{"formula": "La3PtTe2", "sg": "#139", "xc": "r2SCAN+rVV10", "Te 5s PDOS per atom integrated over occupied states": 1.6, "barycentre of the filled part of the Te 5s band referenced to the Fermi energy [eV]": -11.99, "Te 5p PDOS per atom integrated over occupied states": 4.4, "barycentre of the filled part of the Te 5p band referenced to the Fermi energy [eV]": -3.68}
{"formula": "C14H16O2", "sg": "P-1", "xc": "r2SCAN+rVV10", "C 2p PDOS per atom integrated over occupied states": 2.8, "C 2p-band center vs. VBM (occupied states) [eV]": -4.44, "H 1s PDOS per atom integrated over occupied states": 0.7, "H 1s-band center vs. VBM (occupied states) [eV]": -5.06, "O 2p PDOS per atom integrated over occupied states": 4.4, "O 2p-band center vs. VBM (occupied states) [eV]": -3.65}
{"formula": "NbO(PO4)", "sg": "Pna21", "xc": "r2SCAN meta-GGA", "Nb 4d PDOS per atom integrated over occupied states": 2.5, "Nb 4d-band center vs. VBM (occupied states) [eV]": -4.09, "P 3p PDOS per atom integrated over occupied states": 1.0, "P 3p-band center vs. VBM (occupied states) [eV]": -5.26, "O 2p PDOS per atom integrated over occupied states": 4.9, "O 2p-band center vs. VBM (occupied states) [eV]": -2.80}
{"formula": "BaMg2In", "sg": "Cmcm", "xc": "r2SCAN meta-GGA", "elastic modulus c11 [GPa]": 59.1, "elastic modulus c12 [GPa]": 15.4, "elastic modulus c13 [GPa]": 17.4, "elastic modulus c22 [GPa]": 54.9, "elastic modulus c23 [GPa]": 11.1, "elastic modulus c33 [GPa]": 66.6}
{"formula": "As2PtTe3Y6", "sg": "#12", "xc": "r2SCAN+rVV10", "imaginary part of the interband dielectric function at 3 eV": 8.8, "imaginary part of the interband dielectric function at 5 eV": 10}
{"formula": "cobalt disulfide (CoS2)", "sg": "#12", "xc": "r2SCAN meta-GGA", "maximum sphere-projected spin moment [Bohr magnetons]": 0.59, "experiment": "CoS2 (pyrite type, Pa-3): ordered moment 0.9 μB (for Co, neutron diffraction and NMR)"}
{"formula": "Mn2NiPtSb2", "sg": "#160", "xc": "r2SCAN meta-GGA", "site-projected magnetic moment of Ni [Bohr magnetons]": 0.21, "site-projected magnetic moment of Pt [Bohr magnetons]": 0.07}
{"formula": "Ag5V12O32", "sg": "Cm", "xc": "r2SCAN+U", "Ag 4d PDOS per atom integrated over occupied states": 9.8, "barycentre of the filled part of the Ag 4d band referenced to the Fermi energy [eV]": -2.20, "V 3d PDOS per atom integrated over occupied states": 2.9, "barycentre of the filled part of the V 3d band referenced to the Fermi energy [eV]": -5.04, "O 2p PDOS per atom integrated over occupied states": 4.8, "barycentre of the filled part of the O 2p band referenced to the Fermi energy [eV]": -4.38}